First-principles data

Compound, Space group, Method, Formation energy [eV per atom], experiment
ZrWSe4, P1, r2SCAN+rVV10, -0.98, -
MoSe4, P4/mmm, r2SCAN+rVV10, -0.14, -
Al3B2, P-3m1, r2SCAN, -0.01, -
Cu2KCl4F, P-1, r2SCAN, -1.33, -
WRh2O6, P42/mnm, HSEsol, -1.51, -
FeSe, P2/c, r2SCAN+rVV10, -0.35, FeSe (P4/nmm): formation enthalpy = -69 kJ/mol (298 K)
MgHfAl, P3, r2SCAN, -0.27, -
PdNi3Co4, Amm2, r2SCAN, 0.02, -
WZrBaN4, P-1, r2SCAN, -1.29, -
HgS2, P-421m, r2SCAN+rVV10, -0.06, -
La2Ca2O5, I4/mmm, r2SCAN, -3.27, -
WMoN4, P21, r2SCAN, -0.15, -